Calculated properties

Calculations on LaBrI2 (Cmcm, #63) with MACE-MPA-0+D3(BJ) (machine-learned potential) yield an E_form of -2.07 eV per atom.
With PET-OMAD-S (machine-learned potential), we obtain for Nb2TaSi6 (C222, #21) an E_form of -0.63 eV per atom.
Calculations on AgCeGe (P6_3mc, #186) with PBEsol yield an E_form of -0.49 eV per atom.
Calculations on IrFeTa6 (Pm-3, #200) with HSE06 yield an E_form of -0.15 eV per atom.
With TM, we obtain for HgCd2ZnLa4Si4 (C2, #5) (remark: doubtful: it includes the strain energy of another functional's geometry) an E_form of -0.58 eV per atom.
With HSE06, we obtain for TiSb4 (Cmmm, #65) an E_form of -0.07 eV per atom.
Calculations on A15 GaNb3 with MS-B86bl yield an E_form of -0.23 eV per atom.
Calculations on GaCu2AsSe4 (I-42m, #121) with r2SCAN+D3(BJ)+SOC (remark: doubtful: it includes the strain energy of another functional's geometry) yield an E_form of -0.24 eV per atom.